First-principles data

At the HSE06 hybrid DFT level, C on Al's site next to N on O's site in α-Al2O3 [R-3c] (in its lowest form at each charge) (remark: not checked against measurements) shows a relaxation volume of the defect with charge 0 of 0.9 Å3, a slope of the defect formation energy versus biaxial strain in the (001) plane (tensile positive) for charge state 0 of 112 meV/%, a strain derivative of the defect formation energy for uniaxial stress along [100] (tensile strain positive), charge state 0, minimum over defect orientations of 24 meV/% and a strain sensitivity of the defect formation energy under [100] uniaxial tensile stress, signed maximum over orientations (q = 0) of 52 meV/%.
At the r²SCAN+rVV10 level, an antiparallel bilayer of GaS in AbbA CbbC stacking (sites lettered from the bottom, anions in capitals) (remark: not checked against measurements) shows an energy relative to AbbA BaaB stacking of 3.39 meV per unit cell.
According to PBEsol on HSE06 geometries, a defect pair of a Ga vacancy and a Mg substitutional on Ga in wurtzite GaN (charge -1, spin 3/2, about C1 symmetry, nucleus: Ga with 4 N at 1.89 to 1.96 Å, 1.89 Å from the atom with the most spin) has a ⁶⁹Ga nuclear quadrupole coupling eQV_zz/h of -13.3 MHz and a net spin within the atom's Voronoi cell of 0.001 electrons.
At the ωB97M-V//r²SCAN+rVV10 level, MoOCl4 adsorbed on model SiOCH: methylated a-SiO2, 2.8 Si-CH3 nm⁻², 1.4 OH nm⁻² (1.45 nm² surface unit cell) (remark: not checked against measurements; one patch of a glass that a learned potential made; the slab may have a lower form) shows an E_ads of the molecule (negative = bound) of -0.86 eV.
At the r²SCAN-D4//ωB97X-D3(BJ) level, the gas-phase oxidative addition Ir(EtCp) + HCl → IrH(EtCp)Cl (remark: the same calculation in ωB97M-V missed its lab check on transition metals' reaction enthalpies; strong spin-orbit coupling is left out) shows an enthalpy of reaction at 298 K of -355.8 kJ/mol.
According to r²SCAN-D4//ωB97X-D3(BJ), the gas-phase dissociative ionization e⁻ + EtPO3H2 → CH3CH2PO2OH + H⁺ + 2 e⁻ (parent molecule: ethylphosphonic acid) (remark: not checked against measurements) has an Eth (thermochemical, 0 K) of 18.03 eV.
According to ωB97M-V//ωB97X-D3(BJ), the gas-phase dissociative ionization e⁻ + CoCp(CO)(PH3) → CoCp(CO)⁺ + PH3 + 2 e⁻ (remark: not checked against measurements; the double hybrid and the other functionals disagree; a ground state's spin is unsure) has an Eth (thermochemical, 0 K) of 7.90 eV.
At the HSE06 hybrid DFT level, LuCoGa5 [P4/mmm, no. 123] (cell and coordinates from the r²SCAN meta-GGA) shows an average Fermi velocity of 9.27 ×10⁵ m/s.
According to r²SCAN+rVV10//rev-vdW-DF2, the reaction CH3OH* + F* → CH3O* + HF* on Mo(110) precovered with 10.7 F per nm² (1.12 nm² cell) (remark: the same calculation in rev-vdW-DF2 missed its lab check on clean surfaces' barriers; an adsorbed state may be short-lived; the layer has a lower arrangement that the search missed) has a reverse reaction barrier with respect to separately adsorbed products of 0.50 eV.
According to LAK on r²SCAN geometries, a Ga atom (bonded to 5 O; to 4 O without the defect; 3.40 Å from the defect) at interstitial H (charge -1; as H on metal; nearest metals Ga at 1.6 Å, Ga at 2.5 Å, In at 2.7 Å, Ga at 2.9 Å and Ga at 3.4 Å) in amorphous InGaZnO_x (In/Ga/Zn molar ratio 1/4/1) (remark: such values missed their lab check; a learned potential made the glass; usually not the lowest form at this charge) has a ⁷¹Ga quadrupole coupling C_Q (eQV_zz/h) of 12.3 MHz.
According to r²SCAN+rVV10, the etch step (*Ge)(*Si)SiH2 + H(g) → (*Ge)SiH3 + *Si• (H• breaking the Si-Si back bond; once the site has reacted with 1 H2) on Si0.5Ge0.5(100)-2×1 with one H saturating the dangling bond of each dimer atom (at a site with one Si that starts bonded to H at 1.49, H at 1.49, Si at 2.35 and Ge at 2.39 Å, whose 2.35 Å bond breaks, 1.22 nm² cell) (remark: one random arrangement of the alloy) has a ZPE(product) − ZPE(separated reactants) of 0.19 eV.
According to r2SCAN meta-GGA, Zn on a lattice site in diamond cubic Si (neutral charge state, spin magnetic moment 2 μB) (remark: rough, as its electronic state depends on the k-points; sensitive to a small gap between the defect's levels) has a bond-stretching force constant k between Zn and its nearest Si neighbor of 7.1 eV/Å² and a Zn–Si stretching force constant for the 2nd to 4th nearest Si atoms of 3.6 eV/Å².
At the scalar-relativistic LDA level, a single gas-phase pair of neutral Ag and Hg atoms (lowest state found, referenced to the free atoms) (remark: not checked against measurements) shows a pair potential V(r) at r = 1.5 Å of 36.27 eV, a pair potential V(r) at r = 1.6 Å of 23.12 eV, a pair potential V(r) at r = 1.8 Å of 8.831 eV, a pair potential V(r) at r = 2 Å of 2.807 eV, a pair potential V(r) at r = 2.2 Å of 0.394 eV and a pair potential V(r) at r = 2.4 Å of -0.466 eV.
At the PBE0-D3(BJ)//ωB97X-D3(BJ) level, the gas-phase dissociative electron attachment e⁻ + BMeCl → BMe + Cl⁻ (remark: not checked against measurements) shows an Eth (thermochemical, 0 K) of 0.85 eV.
According to LC-ωPBE-D3(BJ)/SMD//B3LYP-D4, Ga–O bond cleavage in the gallium silicate cluster model [Ga(OH)3–OSi(OH)3]⁻ by aqueous H3PO4 (plus 3 explicit H2O, etchant conc. 1 M, route beginning with attachment of the incoming group to the metal) (remark: this method missed its lab check; includes the metal's uptake of water; the metal may hold too few waters; forms with a further bridge, which can be much lower, were left out) has a relative Gibbs energy of the pre-reactive complex (25 °C, separated reactants as zero) of -20.4 kJ/mol, a ΔG_TS1 relative to the sum of the isolated reactants (Ga–O bond making, T = 25 °C) of 4.3 kJ/mol, a free energy of intermediate 1 (bond not yet cleaved, new ligand other than water bound to the metal) at 25 °C with respect to the separated reactants of -39.2 kJ/mol, a relative Gibbs energy of TS2 (hydrogen transfer, 25 °C, separated reactants as zero) of -7.9 kJ/mol, a G(INT2) − G(separated reactants) at 25 °C (bond intact, new non-aqua ligand on the metal) of -9.5 kJ/mol and a free energy of the product complex with respect to the isolated reactants at 25 °C of -27.5 kJ/mol.
According to ωB97M(2)//PBE0-D3(BJ), the gas-phase reaction SiCl3(O2CH) → SiHCl3 + CO2 (remark: not checked against measurements) has a reaction enthalpy at 298 K of 56.3 kJ/mol.
At the LAK on r²SCAN geometries level, a Zn atom (bonded to 4 O; 2.47 Å from the defect) at interstitial H (charge -1; as a hydroxyl; nearest metals Zn at 2.5 Å, Zn at 2.5 Å, In at 2.6 Å, In at 2.9 Å and In at 3.0 Å) in amorphous InGaZnO_x (In/Ga/Zn molar ratio 4/2/3) (remark: such values missed their lab check; a learned potential made the glass; it may ionize in a larger cell; metals trap two of the electrons, and in HSE06 such forms are almost never as stable as charge +1) shows a ⁶⁷Zn C_Q of -15.4 MHz.
According to r2SCAN meta-GGA, a Bi substitutional on Si in β-Si3N4 [P6_3/m, no. 176] (total magnetic moment 1 μB for q = 0 and 0 μB for q = -1, metastable configuration at q = -1) (remark: one charge is never the lowest (negative U); one vibration describes it poorly; such values missed their lab check) has an electron–phonon coupling strength (Huang–Rhys factor) in charge state 0, from the geometry of charge state -1 of 23, a ħΩ (charge 0, 0/-1 configuration coordinate) of 22 meV, an electron–phonon coupling strength (Huang–Rhys factor) in charge state -1, from the geometry of charge state 0 of 100 and a ħΩ (charge -1, 0/-1 configuration coordinate) of 16 meV.
At the HSE06 (partly with r²SCAN force constants) + T-matrix and Boltzmann transport level, Y on In's site in ZnInGaO4 [R3m] (ordered model, neutral, 1e20 defects/cm³) (remark: the same calculation in r2SCAN missed its lab check; the real, disordered material conducts heat much less well) shows a ⟨τph-def⁻¹⟩ at 0.5 THz (IFC perturbation only) of 0.0015 ns⁻¹, a ⟨τph-def⁻¹⟩ at 1 THz (IFC perturbation only) of 0.023 ns⁻¹, a ⟨τph-def⁻¹⟩ at 1.5 THz (IFC perturbation only) of 0.11 ns⁻¹, a ⟨τph-def⁻¹⟩ at 2 THz (IFC perturbation only) of 4.2 ns⁻¹, a ⟨τph-def⁻¹⟩ at 3 THz (IFC perturbation only) of 15 ns⁻¹ and a ⟨τph-def⁻¹⟩ at 4 THz (IFC perturbation only) of 12 ns⁻¹.
At the r²SCAN+rVV10 level, the reaction Ru(EtCp)(NC4H4) → C11H12NRu* + H* (by C-H scission; Ru(EtCp)(NC4H4) = (ethylcyclopentadienyl)(pyrrolyl)ruthenium) at a full inhibitor layer of (dimethylamino)trimethylsilane (bound by SiMe3(NMe2) → SiC5H14N* + ½ H2; 1.9 per nm²) on Ru(0001) (clean surface) (1.57 nm² surface unit cell) (remark: the inhibitors move aside, over an unknown barrier) shows a Bader partial charge on the reacting Ru atom in the transition-state structure of 0.07 e, a Bader partial charge on the reacting C atom in the transition-state structure of -0.22 e and a Bader partial charge on the reacting H atom in the transition-state structure of -0.02 e.
According to DFT (PBEsol), Li at an interstitial site in zinc blende GaAs (defect charge of +1) has a d(Li–As) for the 4 closest As atoms of 2.51 Å, a Li–As bond-stretching force constant (4 nearest As neighbours) of 2.0 eV/Å², a d(Li–Ga) for the 6 closest Ga atoms of 2.89 Å and a Li–Ga bond-stretching force constant (6 nearest Ga neighbours) of 0.9 eV/Å².
At the rev-vdW-DF2 level, P substituting for one Ni atom at a depth of 3.3 Å in Ni/Si-terminated NiSi(010) (axes chosen so that b < a < c) shows a height of P relative to the top atomic plane of the clean surface of -3.21 Å, an off-centre displacement of the phosphorus atom of 0.40 Å, a r(P–nearest Si) of 2.29 Å, a r(P–nearest Ni) of 2.51 Å, a net Bader charge of P of -1.07 e and a Δr_max (host atoms) of 0.39 Å.
According to r²SCAN+rVV10, EtSH adsorbed on bare anatase TiO2(101) (coverage 0.86 per nm², intact) has a deformation energy of the surface of 0.15 eV, an adsorbate distortion energy of 0.03 eV, an interaction energy between the deformed adsorbate and the deformed surface of -1.20 eV and a nonlocal dispersion component of E_ads of -0.29 eV.
According to r²SCAN+rVV10, the reaction Si-H + H2 → Si-H + H2 of one molecule with one Si-H bond in hydrogenated a-SiC containing 42 atom % H (Si40C44H60 supercell) (at one 1.48 Å bond picked as typical, with the attacked Si bonded to H at 1.48, C at 1.85, C at 1.87 and C at 1.89 Å, and the leaving H to 1 Si, at the transition state) (remark: the glass is a bond-switching model; other bonds change too) has a QTAIM charge of the attacked Si center of 2.81 e, a Bader charge on the leaving H atom of -0.34 e, a partial charge (Bader) on the attacking H of the molecule of -0.51 e and a Bader charge of the transferred hydrogen of 0.06 e.
At the transition-state theory on CCSD(T)//PBE0-D3(BJ) level, the gas-phase reaction Sr(NMe2)2 → SrH(NMe2) + MeN=CH2 (remark: not checked against measurements; the saddle lies below the separated products) shows a log10(k∞/s⁻¹) at 200 °C of 1.1, a log10(k∞/s⁻¹) at 300 °C of 4.3 and a log10(k∞/s⁻¹) at 400 °C of 6.5.
At the PBE0-D3(BJ) level, the gas-phase reaction SiMe3(NMe2) + H2O → SiMe2(NMe2)(OH) + CH4 (remark: not checked against measurements; the barrier from the reactants' complex may be much higher) shows a one-step enthalpic barrier at 298 K, measured from the isolated reactants of 173.8 kJ/mol and an entropy of activation at 298 K and 1 bar (elementary step, from separated reactants) of -172 J/(mol K).
According to optB86b-vdW on r²SCAN geometries, Li diffusion via vacancies in RuAl [Pm-3m, no. 221] (Ru-site substitutional–vacancy pair, vacancy also on the Ru site) (remark: not checked against measurements) has a solute–vacancy binding energy (positive = attractive) of 0.23 eV.
At the ωB97M-V//ωB97X-D3(BJ) level, gaseous Ir(acac)(cod)⁻ (anion of: (acetylacetonato)(1,5-cyclooctadiene)iridium) shows a spin multiplicity of the lowest electronic state of 2.
At the r²SCAN with HSE06 band edges level, Ge on Al's site in alpha-AlF3 [R-3c] (remark: the host's gap may be too narrow; this method missed its lab check) shows a trap level Et − Ev (1+/1-) of 6.56 eV and a trap depth Ec − Et (1+/1-) of 3.96 eV.
At the PBE0-D3(BJ)/SMD//B3LYP-D4 with 12 explicit outer waters level, C2H3N3 binding to [Fe(H2O)6]³⁺ in water (giving [Fe(C2H3N3)(H2O)5]³⁺ + H2O) (ligand, in any protonation state: 1,2,4-triazole) (remark: the same calculation in ωB97M-V/SMD missed its lab check; the method's mean absolute error on like measurements is 2.2 log units) shows a log K for binding at 25 °C of 0.4.
According to ωB97M-V//r²SCAN+rVV10, the reaction Be (adatom) + Ga (top layer) → Be (top layer) + Ga (adatom) (an adatom's exchange into the top layer) on GaP(110) surface without adsorbates (surface cell area 1.25 nm²) (remark: not checked against measurements) has an energy of the products relative to the reactants of -0.99 eV.
According to r2SCAN meta-GGA, an extra Al atom in amorphous Na2Si2O5 (charge 0, mean over cells' lowest sites) (remark: not checked against measurements; a learned potential made the glass; charge or spin leaves the guest in some cells) has a solution energy relative to bulk Al of 0.45 eV and a formation energy with μ_Al set to the energy of an isolated Al atom of -3.14 eV.